Simulation summary

an As1 S2 Sb2(101̄) slab [C2/m, monoclinic] (terminated by S over Sb) was studied in r2SCAN+rVV10, where its surface energy equals 0.57 J/m². a Sb3 Sn3 Y10(101̄0) slab [P6̄2m, hexagonal] (terminated by SnSb over 2 Y) was studied in r²SCAN, where its surface energy equals 1.05 J/m². The (01-12) surface of GaF3 [R-3c] (ending in half a plane of F over F and Ga) was studied in r²SCAN, where its surface energy equals 0.84 J/m². a N3 Sc1 Y2(101̄2) slab [P3̄m1, trigonal] (terminated by N3 Sc1 Y2 over N3 Sc1 Y2) was studied in r²SCAN, where its surface energy equals 1.13 J/m². The (110) face of cesium dinitramide (CsN₃O₄) [Pca2₁, orthorhombic] (terminated by NO over O, half a plane of N₄O₂ and Cs) was studied in r²SCAN, where its surface energy equals 0.16 J/m². a Ni12 P5(110) slab [I4/m, tetragonal] (terminated by Ni over P) was studied in r²SCAN, where its surface energy equals 1.60 J/m². The (10-10) surface of AlB2-type MnB2 [P6/mmm] (ending in half a plane of Mn over B) was studied in r²SCAN, where its surface energy equals 2.43 J/m². Within r²SCAN, a N6 Nb5(0001) slab [P6₃/mcm, hexagonal] (terminated by half a plane of Nb over 3 N) is found to have a surface energy of 2.26 J/m². The (110) surface of UCu4Ag [F-43m] (ending in half a plane of Cu over UCu2Ag) was studied in r²SCAN, where its surface energy equals 1.62 J/m². Within r²SCAN, a Ca1 Ir2 O6(0001) slab [P3̄1m, trigonal] (terminated by half a plane of Ca over 3 O) is found to have a surface energy of 0.88 J/m². Within r²SCAN, an ordered CdSiAs₁.₅P₀.₅(100) slab [C2, monoclinic] (terminated by half a plane of As over CdSi) is found to have a surface energy of 0.89 J/m². a Sb1 Sc1 Te3(001) slab [Pnma, orthorhombic] (terminated by Te over Sb) was studied in r2SCAN+rVV10, where its surface energy equals 0.18 J/m². an In3 N2 Y9(0001) slab [P3̄m1, trigonal] (terminated by Y₃In over N, Y₃In and N) was studied in r²SCAN, where its surface energy equals 0.99 J/m². a Mg2 N2 Sr1(101̄0) slab [P3̄m1, trigonal] (terminated by half a plane of Sr over MgN) was studied in r²SCAN, where its surface energy equals 1.25 J/m². Within r²SCAN, the (011) surface of Bi3IrO7 [Cmcm] (ending in O over 2 O) is found to have a surface energy of 0.68 J/m². The (011) surface of K2PdS2 [Immm] (ending in K over S) was studied in r²SCAN, where its surface energy equals 0.33 J/m². Within r²SCAN, a Co6 Ge6 Sc1(0001) slab [P6̄2m, hexagonal] (terminated by half a plane of Ge over Ge) is found to have a surface energy of 1.69 J/m². Within r²SCAN, a Fe2 O4 Tm1(101̄7) slab [R3̄m, rhombohedral] (terminated by O over half a plane of Fe and O) is found to have a surface energy of 1.01 J/m². The (01-12) surface of Ca4GeSi [R-3m] (ending in 2 Ca over GeSi) was studied in r²SCAN, where its surface energy equals 0.55 J/m². a Ge3 Yb2 Zn3(100) slab [C2/m, monoclinic] (terminated by YbZn over Zn) was studied in r²SCAN, where its surface energy equals 0.98 J/m². a Te8 V5(001) slab [C2/m, monoclinic] (terminated by half a plane of V over Te) was studied in r2SCAN+rVV10, where its surface energy equals 0.69 J/m². The (1̄12) face of barium oxalate (BaC₂O₄) [P1̄, triclinic] (terminated by 2 O (out of BaO₂) over Ba (out of BaO₂) and O) was studied in r²SCAN, where its surface energy equals 0.45 J/m². an ordered Sn₀.₅Ge₀.₅O₂(100) slab [Cmmm, orthorhombic] (terminated by O over SnGeO₂) was studied in r²SCAN, where its surface energy equals 1.34 J/m². an ordered Hf₀.₈₇₅Ti₀.₁₂₅O₂(011̄) slab [P1̄, triclinic] (terminated by 2 O over 2 O and HfTiO₂) was studied in r²SCAN, where its surface energy equals 1.57 J/m².